Computed values

HSE06 (partly with r²SCAN force constants) + T-matrix and Boltzmann transport predicts that a P_O center in ZnInGaO4 (R3m) (ordered model, (3 Ga + 1 Zn)-coordinated O site, charge -1, no free-carrier scattering, 1e20 defects/cm³) (remark: the same calculation in r2SCAN missed its lab check on dopants that give free carriers; the real, disordered material conducts heat much less well) has a mean inverse phonon lifetime at 0.5 THz from the defect mass difference alone of 0.00024 ns⁻¹, a mean inverse phonon lifetime at 1 THz from the defect mass difference alone of 0.0038 ns⁻¹, a mean inverse phonon lifetime at 1.5 THz from the defect mass difference alone of 0.019 ns⁻¹, a mean inverse phonon lifetime at 2 THz from the defect mass difference alone of 0.053 ns⁻¹, a mean inverse phonon lifetime at 3 THz from the defect mass difference alone of 0.33 ns⁻¹ and a mean inverse phonon lifetime at 4 THz from the defect mass difference alone of 0.95 ns⁻¹. r²SCAN + T-matrix and Boltzmann transport predicts that Ca on Ge's site in diamond-cubic Ge (Fd-3m) (charge -2, Ca relaxed off the site, like an interstitial beside a vacancy, no free-carrier scattering, 1e20 defects/cm³) (remark: this method missed its lab check on dopants that give free carriers) has a mean inverse phonon lifetime at 0.5 THz from the defect mass difference alone of 0.0022 ns⁻¹, a mean inverse phonon lifetime at 1 THz from the defect mass difference alone of 0.037 ns⁻¹, a mean inverse phonon lifetime at 1.5 THz from the defect mass difference alone of 0.23 ns⁻¹, a mean inverse phonon lifetime at 2 THz from the defect mass difference alone of 1.6 ns⁻¹, a mean inverse phonon lifetime at 3 THz from the defect mass difference alone of 8.3 ns⁻¹ and a mean inverse phonon lifetime at 4 THz from the defect mass difference alone of 6.6 ns⁻¹. HSE06 (partly with r²SCAN force constants) + T-matrix and Boltzmann transport predicts that a Mo_Ga center in cubic GaP (charge -1, no free-carrier scattering, 1e20 defects/cm³) (remark: the same calculation in r2SCAN missed its lab check on dopants that give free carriers; from a small supercell, whose images affect the defect strongly) has a mean inverse phonon lifetime at 0.5 THz from the defect mass difference alone of 0.0013 ns⁻¹, a mean inverse phonon lifetime at 1 THz from the defect mass difference alone of 0.024 ns⁻¹, a mean inverse phonon lifetime at 1.5 THz from the defect mass difference alone of 0.17 ns⁻¹, a mean inverse phonon lifetime at 2 THz from the defect mass difference alone of 0.98 ns⁻¹ and a mean inverse phonon lifetime at 3 THz from the defect mass difference alone of 14 ns⁻¹. PBEsol (partly with r²SCAN force constants) + T-matrix and Boltzmann transport gives Mn on Si's site in zinc-blende GeSi (F-43m) (ordered model, neutral, 3 unpaired electrons, 1e20 defects/cm³) (remark: the same calculation in r2SCAN missed its lab check; leaves out scattering by the defect's spin or reorientation; rough, as its electronic state depends on the k-points; the real, disordered material conducts heat much less well) a mean inverse phonon lifetime at 0.5 THz from the defect mass difference alone of 0.0017 ns⁻¹, a mean inverse phonon lifetime at 1 THz from the defect mass difference alone of 0.030 ns⁻¹, a mean inverse phonon lifetime at 1.5 THz from the defect mass difference alone of 0.20 ns⁻¹, a mean inverse phonon lifetime at 2 THz from the defect mass difference alone of 1.4 ns⁻¹, a mean inverse phonon lifetime at 3 THz from the defect mass difference alone of 8.2 ns⁻¹ and a mean inverse phonon lifetime at 4 THz from the defect mass difference alone of 4.9 ns⁻¹. PBEsol (partly with r²SCAN force constants) + T-matrix and Boltzmann transport gives a Cd_C center in 3C-SiC (charge +1, 3 unpaired electrons, no free-carrier scattering, 1e20 defects/cm³) (remark: the same calculation in r2SCAN missed its lab check on dopants that give free carriers; leaves out scattering by the defect's spin or reorientation; from a small supercell, whose images affect the defect strongly) a mean inverse phonon lifetime at 2 THz from the defect mass difference alone of 1.3 ns⁻¹, a mean inverse phonon lifetime at 3 THz from the defect mass difference alone of 11 ns⁻¹, a mean inverse phonon lifetime at 4 THz from the defect mass difference alone of 89 ns⁻¹, a mean inverse phonon lifetime at 6 THz from the defect mass difference alone of 240 ns⁻¹, a mean inverse phonon lifetime at 8 THz from the defect mass difference alone of 77 ns⁻¹ and a mean inverse phonon lifetime at 12 THz from the defect mass difference alone of 85 ns⁻¹. PBEsol (partly with r²SCAN force constants) + T-matrix and Boltzmann transport gives a F_Si center in Si-I (charge +1, F relaxed off the site, no free-carrier scattering, 1e20 defects/cm³) (remark: the same calculation in r2SCAN missed its lab check on dopants that give free carriers; from a small supercell, whose images affect the defect strongly; rough, as an atom is too loosely held to be harmonic) a mean inverse phonon lifetime at 1 THz from the defect mass difference alone of 0.0033 ns⁻¹, a mean inverse phonon lifetime at 1.5 THz from the defect mass difference alone of 0.018 ns⁻¹, a mean inverse phonon lifetime at 2 THz from the defect mass difference alone of 0.063 ns⁻¹, a mean inverse phonon lifetime at 3 THz from the defect mass difference alone of 0.69 ns⁻¹, a mean inverse phonon lifetime at 4 THz from the defect mass difference alone of 3.9 ns⁻¹ and a mean inverse phonon lifetime at 6 THz from the defect mass difference alone of 8.4 ns⁻¹. PBEsol (partly with r²SCAN force constants) + T-matrix and Boltzmann transport gives Ti on Ga's site in wurtzite GaN (P63mc) (charge +1, no free-carrier scattering, 1e20 defects/cm³) (remark: the same calculation in r2SCAN missed its lab check on dopants that give free carriers; from a small supercell, whose images affect the defect strongly) a mean inverse phonon lifetime at 1 THz from the defect mass difference alone of 0.0047 ns⁻¹, a mean inverse phonon lifetime at 1.5 THz from the defect mass difference alone of 0.024 ns⁻¹, a mean inverse phonon lifetime at 2 THz from the defect mass difference alone of 0.078 ns⁻¹, a mean inverse phonon lifetime at 3 THz from the defect mass difference alone of 0.44 ns⁻¹, a mean inverse phonon lifetime at 4 THz from the defect mass difference alone of 2.1 ns⁻¹ and a mean inverse phonon lifetime at 6 THz from the defect mass difference alone of 15 ns⁻¹. r²SCAN + T-matrix and Boltzmann transport predicts that Rh on C's site in C (Fd-3m) (charge +1, no free-carrier scattering, 1e20 defects/cm³) (remark: this method missed its lab check on dopants that give free carriers) has a mean inverse phonon lifetime at 4 THz from the defect mass difference alone of 4.1 ns⁻¹, a mean inverse phonon lifetime at 6 THz from the defect mass difference alone of 54 ns⁻¹, a mean inverse phonon lifetime at 8 THz from the defect mass difference alone of 790 ns⁻¹, a mean inverse phonon lifetime at 12 THz from the defect mass difference alone of 130 ns⁻¹, a mean inverse phonon lifetime at 16 THz from the defect mass difference alone of 63 ns⁻¹ and a mean inverse phonon lifetime at 24 THz from the defect mass difference alone of 76 ns⁻¹. r²SCAN + T-matrix and Boltzmann transport predicts that F on As's site in cubic BAs (F-43m) (charge +1, 1 unpaired electron, F relaxed off the site, no free-carrier scattering, 1e20 defects/cm³) (remark: this method missed its lab check on dopants that give free carriers; leaves out scattering by the defect's spin or reorientation) has a mean inverse phonon lifetime at 1.5 THz from the defect mass difference alone of 0.12 ns⁻¹, a mean inverse phonon lifetime at 2 THz from the defect mass difference alone of 0.36 ns⁻¹, a mean inverse phonon lifetime at 3 THz from the defect mass difference alone of 1.8 ns⁻¹, a mean inverse phonon lifetime at 4 THz from the defect mass difference alone of 6.1 ns⁻¹, a mean inverse phonon lifetime at 6 THz from the defect mass difference alone of 36 ns⁻¹ and a mean inverse phonon lifetime at 8 THz from the defect mass difference alone of 58 ns⁻¹. HSE06 (partly with r²SCAN force constants) + T-matrix and Boltzmann transport predicts that an As_Mg center in rock-salt MgO (charge +3, no free-carrier scattering, 1e20 defects/cm³) (remark: the same calculation in r2SCAN missed its lab check on dopants that give free carriers) has a mean inverse phonon lifetime at 2 THz from the defect mass difference alone of 0.51 ns⁻¹, a mean inverse phonon lifetime at 3 THz from the defect mass difference alone of 4.1 ns⁻¹, a mean inverse phonon lifetime at 4 THz from the defect mass difference alone of 29 ns⁻¹, a mean inverse phonon lifetime at 6 THz from the defect mass difference alone of 160 ns⁻¹, a mean inverse phonon lifetime at 8 THz from the defect mass difference alone of 34 ns⁻¹ and a mean inverse phonon lifetime at 12 THz from the defect mass difference alone of 20 ns⁻¹. PBEsol (partly with r²SCAN force constants) + T-matrix and Boltzmann transport predicts that P on O's site in bixbyite In2O3 (Ia-3) (charge +1, P relaxed off the site, no free-carrier scattering, 1e20 defects/cm³) (remark: the same calculation in r2SCAN missed its lab check on dopants that give free carriers) has a mean inverse phonon lifetime at 0.5 THz from the defect mass difference alone of 0.00029 ns⁻¹, a mean inverse phonon lifetime at 1 THz from the defect mass difference alone of 0.0044 ns⁻¹, a mean inverse phonon lifetime at 1.5 THz from the defect mass difference alone of 0.022 ns⁻¹, a mean inverse phonon lifetime at 2 THz from the defect mass difference alone of 0.073 ns⁻¹, a mean inverse phonon lifetime at 3 THz from the defect mass difference alone of 0.25 ns⁻¹ and a mean inverse phonon lifetime at 4 THz from the defect mass difference alone of 0.33 ns⁻¹. HSE06 (partly with r²SCAN force constants) + T-matrix and Boltzmann transport predicts that O on P's site in zinc-blende AlP (F-43m) (charge +1, O relaxed off the site, no free-carrier scattering, 1e20 defects/cm³) (remark: the same calculation in r2SCAN missed its lab check on dopants that give free carriers) has a mean inverse phonon lifetime at 1 THz from the defect mass difference alone of 0.010 ns⁻¹, a mean inverse phonon lifetime at 1.5 THz from the defect mass difference alone of 0.054 ns⁻¹, a mean inverse phonon lifetime at 2 THz from the defect mass difference alone of 0.18 ns⁻¹, a mean inverse phonon lifetime at 3 THz from the defect mass difference alone of 1.2 ns⁻¹, a mean inverse phonon lifetime at 4 THz from the defect mass difference alone of 5.9 ns⁻¹ and a mean inverse phonon lifetime at 6 THz from the defect mass difference alone of 15 ns⁻¹. PBEsol (partly with r²SCAN force constants) + T-matrix and Boltzmann transport gives Co on In's site in zinc-blende InP (F-43m) (charge -1, 3 unpaired electrons, no free-carrier scattering, 1e20 defects/cm³) (remark: the same calculation in r2SCAN missed its lab check on dopants that give free carriers; leaves out scattering by the defect's spin or reorientation) a mean inverse phonon lifetime at 0.5 THz from the defect mass difference alone of 0.014 ns⁻¹, a mean inverse phonon lifetime at 1 THz from the defect mass difference alone of 0.29 ns⁻¹, a mean inverse phonon lifetime at 1.5 THz from the defect mass difference alone of 2.7 ns⁻¹, a mean inverse phonon lifetime at 2 THz from the defect mass difference alone of 19 ns⁻¹ and a mean inverse phonon lifetime at 3 THz from the defect mass difference alone of 26 ns⁻¹. HSE06 (partly with r²SCAN force constants) + T-matrix and Boltzmann transport gives a Ga_Si center in β-Si3N4 (charge -1, no free-carrier scattering, 1e20 defects/cm³) (remark: the same calculation in r2SCAN missed its lab check on dopants that give free carriers; this method makes the pure crystal's conductivity far too high) a mean inverse phonon lifetime at 2 THz from the defect mass difference alone of 0.32 ns⁻¹, a mean inverse phonon lifetime at 3 THz from the defect mass difference alone of 2.5 ns⁻¹, a mean inverse phonon lifetime at 4 THz from the defect mass difference alone of 7.7 ns⁻¹, a mean inverse phonon lifetime at 6 THz from the defect mass difference alone of 74 ns⁻¹, a mean inverse phonon lifetime at 8 THz from the defect mass difference alone of 71 ns⁻¹ and a mean inverse phonon lifetime at 12 THz from the defect mass difference alone of 48 ns⁻¹. PBEsol (partly with r²SCAN force constants) + T-matrix and Boltzmann transport gives a P_O center in beta-Ga2O3 (threefold (two tetrahedral Ga neighbors) O site, charge -1, P relaxed off the site, no free-carrier scattering, 1e20 defects/cm³) (remark: the same calculation in r2SCAN missed its lab check on dopants that give free carriers) a mean inverse phonon lifetime at 1.5 THz from the defect mass difference alone of 0.020 ns⁻¹, a mean inverse phonon lifetime at 2 THz from the defect mass difference alone of 0.079 ns⁻¹, a mean inverse phonon lifetime at 3 THz from the defect mass difference alone of 0.53 ns⁻¹, a mean inverse phonon lifetime at 4 THz from the defect mass difference alone of 2.2 ns⁻¹ and a mean inverse phonon lifetime at 6 THz from the defect mass difference alone of 15 ns⁻¹. r²SCAN + T-matrix and Boltzmann transport gives a Zr_In center in zinc-blende InAs (charge +1, no free-carrier scattering, 1e20 defects/cm³) (remark: this method missed its lab check on dopants that give free carriers; the host's gap nearly or wholly closes in this functional) a mean inverse phonon lifetime at 0.5 THz from the defect mass difference alone of 0.0027 ns⁻¹, a mean inverse phonon lifetime at 1 THz from the defect mass difference alone of 0.074 ns⁻¹, a mean inverse phonon lifetime at 1.5 THz from the defect mass difference alone of 1.4 ns⁻¹ and a mean inverse phonon lifetime at 2 THz from the defect mass difference alone of 2.7 ns⁻¹.